Computed values

crystal  case  theory  remark  result
OH-terminated α-cristobalite SiO2(101) bearing 4.9 single Si–OH groups per square nanometer  O atom (in H3O3Si; bonded to O and Si) of the adsorbed product of the step O-SiH3* + O3 → O-SiH2(OOOH)* (earlier: SiH3(NiPr2) binds at O-H and loses NiPr2 as HNiPr2), coverage 0.61 per nm²  HSE06 ΔSCF on r²SCAN+rVV10 geometries  its lab check passed, but had no case like this; the product may have lower forms  O 1s XPS peak position on a binding-energy scale zeroed at the adsorbate-free surface's vacuum level and calibrated with one measured line 538.94 eV; XPS chemical shift of O 1s from the substrate component 0.98 eV
bare InP(110)  O atom (bonded to H and C; donating an H bond to O) of intact adsorbed acetylacetone (enol), coverage 0.68 per nm²  PBEsol ΔSCF on r²SCAN+rVV10 geometries  its lab check passed, but had no case like this; less sure, as electrons probably drifted into a level that the hole pulls down  O 1s XPS peak position on a binding-energy scale zeroed at the adsorbate-free surface's vacuum level and calibrated with one measured line 538.44 eV
OH-terminated amorphous Al2O3 (7.2 OH nm⁻²)  surface O atom (bonded to 3 Al; accepting an H bond from O; 2.9 Å below the adsorbate-free surface's top heavy atom) beside intact adsorbed WF6, coverage 0.90 per nm²  PBEsol ΔSCF on r²SCAN+rVV10 geometries  its lab check passed, but had no case like this; one small patch, and a learned potential made the glass; the surface is metastable, as it has a lower form; a bond of the surface opens  O 1s XPS peak position on a binding-energy scale zeroed at the adsorbate-free surface's vacuum level and calibrated with one measured line 536.06 eV; XPS chemical shift of O 1s from the substrate component 0.02 eV
Ru(0001) with a quarter monolayer of atomic oxygen adsorbed at hcp hollows in a (2×2) arrangement  O atom (in CH3O3S; bonded to S, and to Ru of the surface; one of 3 alike) of reacted MeSO3H (split into CH3O3S (on Ru) and H (on O)), coverage 0.99 per nm²  PBEsol ΔSCF on r²SCAN+rVV10 geometries  its lab check passed, but had no case like this; other products may be lower  O 1s core-level binding energy relative to EF (calibrated against one experimental peak) 532.22 eV
a-Al2O3 with W(110) top and bottom electrodes  O atom (bonded to 3 Al at 1.85 to 1.86 Å; 4.0 Å into the amorphous Al2O3 from the electrode's outer plane) in a stack  LAK ΔSCF on r²SCAN geometries  atoms' shifts narrowly missed their lab check; one small model of the interface; the stack has a lower, rebuilt form; the oxide's binding energies are probably too high  O 1s core-level binding energy referenced to EF and calibrated against one experimental peak 531.87 eV
pristine bixbyite-type Y2O3(111)  surface O atom (bonded to H and 3 Y; 0.2 Å above the adsorbate-free surface's top heavy atom) beside reacted acetic acid (split into C2H3O2 (on Y) and H (on O)), coverage 0.52 per nm²  PBEsol ΔSCF on r²SCAN+rVV10 geometries  its lab check passed, but had no case like this; other products may be lower  O 1s XPS peak position on a binding-energy scale zeroed at the adsorbate-free surface's vacuum level and calibrated with one measured line 536.56 eV; XPS chemical shift of O 1s from the substrate component 2.52 eV
gaseous pivalic acid (tBuCOOH)  O atom (bonded to C), isolated molecule  PBEsol ΔSCF on r²SCAN+rVV10 geometries  -  O 1s XPS binding energy on the vacuum scale with single-line experimental calibration 537.91 eV; oxygen 1s core-electron binding energy shift (ΔCEBE) from O bonded to 2 H in gaseous H2O -1.99 eV
bare (110) face of RuAl  O atom (bonded to H, and to Al and 2 Ru of the surface) of intact adsorbed OH, coverage 1.00 per nm²  PBEsol ΔSCF on r²SCAN+rVV10 geometries  its lab check passed, but had no case like this  O 1s core-level binding energy relative to EF (calibrated against one experimental peak) 532.28 eV
(-111)-oriented monoclinic HfO2 after surface hydroxylation (2.3 × 10¹⁴ terminal and 2.3 × 10¹⁴ bridging OH groups/cm²)  O atom (in CO2; bonded to C, and to Hf of the surface; one of 2 alike) of reacted CO2 (turned into CHO3 (with OH from the slab, on Hf)), coverage 0.76 per nm²  PBEsol ΔSCF on r²SCAN+rVV10 geometries  its lab check passed, but had no case like this; other products may be lower  O 1s XPS peak position on a binding-energy scale zeroed at the adsorbate-free surface's vacuum level and calibrated with one measured line 537.35 eV; XPS chemical shift of O 1s from the substrate component 2.01 eV
bare a-InGaZnO4  surface O atom (bonded to Ga, and to Si of the adsorbate; 0.5 Å below the adsorbate-free surface's top heavy atom) beside reacted Si2Cl6 (split into Cl5Si2 (on O and Zn) and Cl (on Ga)), coverage 0.86 per nm²  HSE06 ΔSCF on r²SCAN+rVV10 geometries  its lab check passed, but had no case like this; one small patch, and a learned potential made the glass; other products may be lower  O 1s XPS peak position on a binding-energy scale zeroed at the adsorbate-free surface's vacuum level and calibrated with one measured line 537.14 eV; XPS chemical shift of O 1s from the substrate component 1.09 eV
hydroxylated m-ZrO2(-111) at a bridging OH coverage of 4.5 nm⁻²  O atom (in HO2; bonded to O, and to 2 Zr of the surface; accepting an H bond from O) of reacted H2O2 (split into HO2 (on Zr) and H (on O)), coverage 0.75 per nm²  PBEsol ΔSCF on r²SCAN+rVV10 geometries  its lab check passed, but had no case like this; other products may be lower; less sure, as electrons probably drifted into a level that the hole pulls down  O 1s XPS peak position on a binding-energy scale zeroed at the adsorbate-free surface's vacuum level and calibrated with one measured line 536.99 eV; XPS chemical shift of O 1s from the substrate component 2.16 eV
adsorbate-free (111) surface of CoSi2 with Si/Co/Si as its top three atomic layers  O atom (in OH; bonded to H, and to Si and Co of the surface) of reacted CF3COOH (split into OH (on Co and Si) and C2F3O (on Co and Si)), coverage 0.91 per nm²  r²SCAN ΔSCF on r²SCAN+rVV10 geometries  its lab check passed, but had no case like this; other products may be lower  O 1s core-level binding energy relative to EF (calibrated against one experimental peak) 531.98 eV
orthorhombic Hf0.5Zr0.5O2 between W(001) electrodes with 6.0 more O per nm²  O atom (bonded to 1 W at 1.92 Å and 2 Zr at 2.09 Å; 1.7 Å into the orthorhombic Hf0.5Zr0.5O2 from the electrode's outer plane that the polarization points towards) in a stack  PBEsol ΔSCF on r²SCAN geometries  atoms' shifts narrowly missed their lab check; one small model of the interface; the stack has a lower, rebuilt form; the oxide's binding energies are probably too high  O 1s core-level binding energy referenced to EF and calibrated against one experimental peak 530.54 eV
hydroxylated wurtzite ZnO(0001), with 5.6 bridging OH per nm²  surface O atom (bonded to H and 2 Zn; 0.2 Å above the adsorbate-free surface's top heavy atom) beside the adsorbed product of the step O-GaEt2* + H2O → O-GaEt(OH)* + C2H6 (earlier: GaEt3 binds at O-H and loses Et as C2H6), coverage 0.92 per nm²  HSE06 ΔSCF on r²SCAN+rVV10 geometries  its lab check passed, but had no case like this; the slab has an unscreened polarization field; the slab's own field lowers the top's lines by roughly 0.2 eV against the substrate's; the product may have lower forms  O 1s XPS peak position on a binding-energy scale zeroed at the adsorbate-free surface's vacuum level and calibrated with one measured line 534.47 eV; XPS chemical shift of O 1s from the substrate component 1.35 eV
bare NiSi(010), in the setting Pnma, whose b is the shortest axis  O atom (bonded to H, and to Si of the surface) of intact adsorbed OH, coverage 0.89 per nm²  r²SCAN ΔSCF on r²SCAN+rVV10 geometries  its lab check passed, but had no case like this; the thin slab distorts; the surface is metastable, as it has a lower form  O 1s core-level binding energy relative to EF (calibrated against one experimental peak) 531.48 eV
TiN(111) covered by 2/3 ML O + 1/3 ML OH, both on the N sites that continue the bulk lattice  surface O atom (bonded to 3 Ti, and to B of the adsorbate; 0.2 Å above the adsorbate-free surface's top heavy atom) beside intact adsorbed BCl3, coverage 1.08 per nm²  RPBE ΔSCF on r²SCAN+rVV10 geometries  its lab check passed, but had no case like this; an idealized termination  O 1s core-level binding energy relative to EF (calibrated against one experimental peak) 531.57 eV
H/4H-SiC(0001) (1 ML, atop Si)  O atom (bonded to C and Si of the surface) of adsorbed atomic O, coverage 1.02 per nm²  r²SCAN ΔSCF on r²SCAN+rVV10 geometries  at best metastable, as a reacted form is lower; a bond of the surface opens  O 1s XPS peak position on a binding-energy scale zeroed at the adsorbate-free surface's vacuum level and calibrated with one measured line 536.79 eV
non-crystalline HfO2 confined between the (001) faces of two Ti3AlC electrodes  O atom (bonded to 1 Si at 1.65 Å and 2 Hf at 2.04 to 2.15 Å; bonded to the added Si; 4.6 Å into the amorphous HfO2 from the electrode's outer plane) at Si on Hf's site (3.2 Å into the amorphous HfO2 from the electrode's outer plane) in a stack  r²SCAN ΔSCF  atoms' shifts narrowly missed their lab check; one small model of the interface; the stack's own moments are left out; the oxide's binding energies are probably too high  O 1s core-level binding energy referenced to EF and calibrated against one experimental peak 532.60 eV
film of HfO2 on nitrided-SiO2/Si(001)  mean line of the regular O atoms inside the amorphous SiO2 on the channel's upper face in a stack  PBEsol ΔSCF on HSE06 geometries  one small model of the interface  depth of the O 1s core level below the Si valence band maximum, calibrated using one measured XPS peak 532.21 eV
fluorinated anatase TiO2(101), with 5.2 terminal F and 5.2 bridging F per nm²  -  r²SCAN ΔSCF on r²SCAN+rVV10 geometries  its lab check passed, but had no case like this  O 1s core-level binding energy of an interior atom about 8 Å below the surface (relative to vacuum, calibrated against one experimental peak) 537.34 eV
TiN(001)/amorphous ZrO2/TiN(001) with an excess of 5.2 O atoms nm⁻²  O atom (bonded to 3 Zr at 2.02 to 2.16 Å; 3.9 Å into the amorphous ZrO2 from the electrode's outer plane) in a stack  LAK ΔSCF on r²SCAN geometries  atoms' shifts narrowly missed their lab check; one small model of the interface; the oxide's binding energies are probably too high  O 1s core-level binding energy referenced to EF and calibrated against one experimental peak 529.90 eV
clean Ir(111)  O atom (in MoO2; bonded to Mo, and to Ir of the surface) of the adsorbed product of the step MoO2Cl* → MoO2* + Cl* (earlier: MoO2Cl2 dissociates at its bond to Cl), coverage 0.98 per nm²  RPBE ΔSCF on r²SCAN+rVV10 geometries  its lab check passed, but had no case like this; the product may have lower forms  O 1s core-level binding energy relative to EF (calibrated against one experimental peak) 529.58 eV
clean Rh(111)  O atom (in CO; bonded to C) of the adsorbed product of the step Ru(dmbd)(CO)3 → Ru(dmbd)(CO)2* + CO* (dmbd = 2,3-dimethylbutadiene), coverage 1.01 per nm²  RPBE ΔSCF on r²SCAN+rVV10 geometries  its lab check passed, but had no case like this; the product may have lower forms  O 1s core-level binding energy relative to EF (calibrated against one experimental peak) 530.41 eV
(OH + H)/Si(100)-(2×1) (one pair per dimer, all OH on one side of the row)  surface O atom (bonded to Si, and to Hf of the adsorbate; level with the adsorbate-free surface's top heavy atom) beside the adsorbed product of the step O-H* + Hf(NEtMe)4 → O-Hf(NEtMe)3* + HNEtMe, coverage 0.85 per nm²  PBEsol ΔSCF on r²SCAN+rVV10 geometries  its lab check passed, but had no case like this; the product may have lower forms  O 1s XPS peak position on a binding-energy scale zeroed at the adsorbate-free surface's vacuum level and calibrated with one measured line 535.24 eV